Calculated properties

Crystal, Symmetry, System, Theory, E_vac − EF [eV]
Sc6SeS5, C2/m, (10-1) surface, r2SCAN, 2.72
Ni8ZnSi2, Immm, "(100) surface, no spin", r2SCAN, 4.82
Cu₆PtPd₁₂, "R3̄, no. 148", (325̄1) face, r2SCAN, 5.12
BiLa₂, "I4/mmm, no. 139", (110) face, r2SCAN, 3.12
PtIr₅, "P4/mmm, no. 123", (203) face, r2SCAN, 5.22
Sn₁₂Au₄Ba, "Im3̄, no. 204", (301) face, r2SCAN, 4.13
PtEr, "Pnma, no. 62", (211) face, r2SCAN, 3.43
Ga₂Be₃Nb₃, "Cmcm, no. 63", (130) face, r2SCAN, 4.50
Pt₄Ni₇, "P1̄, no. 2", (012̄) face, r2SCAN, 4.85
Sc₃As₂S, "Immm, no. 71", (103) face, PBEsol, 3.61
Pd₅Ba, "P6/mmm, no. 191", (213̄2) face, r2SCAN, 3.81
Nb3Mo7, C2/m, (010) surface, r2SCAN+rVV10, 4.59
AlNi₃La₃, "Cmcm, no. 63", "(010) face, spin-restricted", r2SCAN, 2.14
Zn₂Zr₄O, "C2/m, no. 12", (100) face, r2SCAN, 3.86
FeYB₂, "Pnma, no. 62", (101) face, r2SCAN, 2.66
A15 IrTi₃, -, (321) face, r2SCAN, 3.66
Rh₆NbMg₅, "P3̄m1, no. 164", (101̄3) face, r2SCAN, 3.63
NbMo2Ga2, P4/mbm, (211) surface, r2SCAN+rVV10, 4.53
Hf₃Ge, "P4₂/n, no. 86", (210) face, r2SCAN, 3.56
Ga₄Co₄Ho₃, "Immm, no. 71", (110) face, r2SCAN, 3.49
Sc₃Ge₂, "P4/mbm, no. 127", (210) face, r2SCAN, 2.95
MgAu5Ga, P4/mmm, (111) surface, r2SCAN, 4.67
Zn₇Ta₆, "R3̄m, no. 166", (112̄6) face, r2SCAN, 4.38
ZnNi₅Fe₄, "Pmmm, no. 47", (015) face, r2SCAN, 4.87